monoclinic SrHPO3·H2O [P21/c, monoclinic] was studied in r2SCAN+rVV10, where its exfoliation energy per unit area equals 28.6 meV Å⁻², its layer exfoliation energy (ΔE_exf) equals 46 meV atom⁻¹, its exfoliation energy without layer relaxation equals 41.6 meV Å⁻², its monolayer ionization potential equals 7.30 eV and its electron affinity (EA) of a single layer equals 0.75 eV.
orthorhombic PaS2I [Pmmn, orthorhombic] was studied in r2SCAN+rVV10, where its energy above the convex hull equals 0.0 meV atom⁻¹, its cohesive energy equals 5.18 eV/atom, its crystal density equals 5.87 g/cm³ and its ΔH_f (incl. SOC) equals -1.582 eV/atom.
tetragonal Y2MgGe2(110) surface [P4/mbm, tetragonal] (terminated by half a plane of Mg over Y) was studied in r²SCAN, where its work function Φ equals 3.38 eV.
Within r2SCAN with HSE06 band edges, interstitial H in MgBeS2 [I-42d] (in the growth that favours it most) is found to have a formation energy in the +1 charge state with the Fermi level at the valence band maximum of -0.06 eV, a formation energy in the 0 charge state with the Fermi level at the valence band maximum of 3.19 eV and a formation energy in the -1 charge state with the Fermi level at the valence band maximum of 4.60 eV.
The (101) surface of RbBa4Sb3O [I4/mcm] (ending in half a plane of RbBa2 over Sb, from the bulk band edges) was studied in HSE06, where its valence band maximum below the vacuum level equals 2.88 eV.
An oxygen-site vacancy in triclinic SrGeO3 [P-1, triclinic] (Wyckoff 2i, at 0.04 0.41 0.4 in direct coordinates) was studied in HSE06 (remark: further charges may be stable), where its (0/+2) thermodynamic transition level above the valence band edge equals 2.44 eV and its (0/+2) thermodynamic transition level below the conduction band edge equals 2.81 eV.
La on Ba's site in Ba2YTaO6 [Fm-3m] was studied in r2SCAN with HSE06 band edges (remark: further charges may be stable; The perfect crystal gains by a distortion that a defect or a carrier set off in another calculation, so it is probably unstable at 0 K, and these numbers are for the undistorted form), where its number of unpaired electrons in the +1 charge state equals 0.00 and its number of unpaired electrons in the 0 charge state equals 1.
K migration by the interstitial mechanism in ZnTe [F-43m] (zinc-blende, charge +1) was studied in HSE06 (remark: The lowest form's or the saddle's largest moves, in the smaller cell and then in HSE06, add up to over 0.8 Å, so HSE06's value is less sure), where its 3D migration barrier equals 1.07 eV.
Within r2SCAN with HSE06 band edges, a germanium-on-gallium antisite in tetragonal ZnGa2GeN4 [I-42m, tetragonal] is found to have a (0/+1) thermodynamic transition level above the valence band edge of 2.96 eV and a (0/+1) thermodynamic transition level below the conduction band edge of 0.03 eV.
A germanium-site vacancy in monoclinic GeSeS [P21/c, monoclinic] was studied in HSE06, where its (0/+2) thermodynamic transition level above the valence band edge equals 1.11 eV, its (0/+2) thermodynamic transition level below the conduction band edge equals 1.50 eV, its (-1/0) thermodynamic transition level above the valence band edge equals 1.81 eV, its (-1/0) thermodynamic transition level below the conduction band edge equals 0.80 eV, its (-2/-1) thermodynamic transition level above the valence band edge equals 1.87 eV and its (-2/-1) thermodynamic transition level below the conduction band edge equals 0.74 eV.
Within r²SCAN, tetragonal La2Zn2SbAsO2(001) surface [P4mm, tetragonal] (terminated by half a plane of Sb over La) is found to have a work function Φ of 5.24 eV.
Within HSE06, tetragonal GeSi3(101) surface [P-4m2, tetragonal] (terminated by GeSi over 2 Si, from the bulk band edges) is found to have an E_vac − E_CBM of 4.45 eV.